First-principles data

Calculations on boron replacing magnesium adjacent to boron replacing magnesium in cubic magnesium oxide (MgO) [Fm-3m] (charge +2, Ci symmetry, local vibrational mode: the 4th highest of 8, shared by the defect's B and B) with DFT-r2SCAN yield a displacement angle θ relative to ⟨110⟩ (one B of the two in the defect) of 15 degrees.
With r²SCAN+rVV10, we obtain for an otherwise bare NiSi(010) slab (Pnma, with b the smallest lattice parameter) carrying 10.6 O adatoms per nm² (periodic surface cell, 1.13 nm² in area) (remark: a rebuilt layer, which a real surface needn't reach; from a provisional projection; the starting surface has a lower form) a mean ICOHP of the intact Si–Ni back bonds before modification, for surface Si bonded to 3 O of the added atoms of -1.89 eV and an average Si-Ni back-bond ICOHP after surface modification (unbroken bonds, surface Si with 3 added O) of -1.87 eV.
With r²SCAN with a full core hole, we obtain for an O atom (of a hydroxyl; neighbours Zn at 2.12 Å (which has 4 O), In at 2.29 Å (5 O), In at 2.60 Å (6 O); H at 0.986 Å; 0.99 Å from the defect) at interstitial H (charge +1; as a hydroxyl; nearest metals Zn at 2.6 Å, Zn at 2.6 Å, In at 2.8 Å, In at 2.9 Å and Ga at 3.2 Å) in reduced-density amorphous InGaZnO₄ (ρ = 5.24 g cm⁻³) (remark: such values missed their lab check; a learned potential made the glass) an O K-edge absorption onset shift relative to the same atom without the defect of 1.42 eV and an O K-edge absorption centroid shift relative to the same atom without the defect of 0.75 eV.
Calculations on an N vacancy with added H near the interface of Si₃N₄ on the polar faces of GaN (in the GaN, 3.9 Å away from interface 1 with Si₃N₄, gallium face (0001)) with TASK (remark: one site in one model; a metastable level in HSE06; the passivant doesn't stay bonded at the defect; the same calculation in HSE06 missed its lab check) yield a trap energy ET − EV for the +2/+1 transition, with respect to the GaN valence band of 1.97 eV.
With DD-r²SCAN, we obtain for aluminum replacing silicon adjacent to carbon replacing nitrogen in β-silicon nitride (lowest-energy structure taken separately for each charge) (remark: the supercell may bias an open shell's anisotropy; not checked against measurements) a rate of change of the formation energy with equibiaxial tensile strain in (001), charge +1, Fermi level at the top of the valence band of -327 meV/%, a minimum ∂E_form/∂ε over orientations, uniaxial tension along [100] with lateral relaxation, charge state +1, Fermi level at Ev of -140 meV/% and a maximum strain derivative of the defect formation energy over orientations, uniaxial tension along [100], charge state +1, Fermi level at the VBM of -54 meV/%.
Calculations on the aqueous SiF₃-OSiH₃ + HF₂⁻ reaction (Si–O cleavage, SiO₂ cluster model) (6 added explicit waters, c(etchant) = 1 mol/L, along the associative path) with PBE0-D3(BJ)/SMD//B3LYP-D4 (remark: this method missed its lab check) yield a free energy of the pre-reaction complex with respect to the isolated reactants at 25 °C of 28.8 kJ mol⁻¹, a free energy of TS1 (Si–F formation with H transfer) relative to the isolated reactants at 25 °C of 36.3 kJ mol⁻¹, a G_rel of the 1st intermediate (adduct, T = 25 °C, referenced to separated reactants) of -17.6 kJ mol⁻¹, a Gibbs free energy of TS2 (Si–F bond formation with H transfer) relative to the separated reactants at 25 °C of 3.1 kJ mol⁻¹, a relative Gibbs energy of the adduct INT2 (25 °C, separated reactants as zero) of -25.7 kJ mol⁻¹ and a free energy of adduct intermediate IM3 with respect to the isolated reactants at 25 °C of -30.9 kJ mol⁻¹.
Calculations on interstitial oxygen in amorphous indium gallium oxide (In:Ga = 3:1) (where the defect of charge 0 is a peroxide species, first O coordinated to Ga at 2.07 Å and In at 2.25 and 2.61 Å, second to In at 2.05 and 2.19 Å) with HSE06 (relaxed in HSE06) (remark: a learned potential made the glass; not checked against measurements, and a related check on crystals missed; one site in one model; a lower form of another sort isn't counted) yield a (0/−1) acceptor level below the conduction band of 0.36 eV and a (0/−1) acceptor level above the valence band of 1.98 eV.
Calculations on N2H4 adsorbed on bare InP(110) (coverage 0.68 per nm², intact) with r²SCAN+rVV10 yield a shortest interfacial N-In bond, adsorbate N to substrate In of 2.33 Å, a largest Δd(N-H) on adsorption of 0.018 Å and a largest change in N-N bond length on adsorption of 0.005 Å.
Calculations on CH₂CH(ads) → CH₂C(ads) + H(ads) on Ti₅Si₃(0001) with mixed Si/Ti termination with harmonic transition-state theory on r²SCAN+rVV10//rev-vdW-DF2 (remark: the same calculation in rev-vdW-DF2 missed its lab check on barriers; run without spin, with rev-vdW-DF2's change with spin added; the program warned about an electronic state) yield a log10 of the rate constant of the forward reaction in s⁻¹ at 200 °C of 5.1, a log10 of the rate constant of the forward reaction in s⁻¹ at 300 °C of 6.6 and a log10 of the rate constant of the forward reaction in s⁻¹ at 400 °C of 7.6.
With PBEsol ΔSCF on r²SCAN geometries, we obtain for phosphorus replacing sulfur in zinc-blende ZnS (charge +3, atom: S with 1 P at 2.17 Å and 3 Zn at 2.31 to 2.53 Å, 2.2 Å from the defect) (remark: such values missed their lab check, which had only other elements) a binding-energy shift of the S 2p photoemission peak from its position in the defect-free material of 1.91 eV.
Calculations on gaseous BCl2(OH) (name: dichloro(hydroxy)borane) with binary-encounter-Bethe (BEB) theory on Hartree-Fock orbitals with an ωB97M-V threshold (remark: this method missed its lab check) yield a peak value of the total electron ionisation cross-section Q_ion of 9.00 Å².
Calculations on MoF₆(g) + 2 SiCl₄(g) + 7 H₂(g) → MoSi₂(s) + 8 HCl(g) + 6 HF(g) with RPBE//rev-vdW-DF2 (remark: this method missed its lab check, putting depositions too far uphill) yield an E_elec(products) − E_elec(reactants) of 5.24 eV, a thermodynamic driving force as ΔG of reaction at 200 °C, each gas at 1 bar of 2.50 eV, a thermodynamic driving force as ΔG of reaction at 300 °C, each gas at 1 bar of 1.85 eV and a thermodynamic driving force as ΔG of reaction at 400 °C, each gas at 1 bar of 1.21 eV.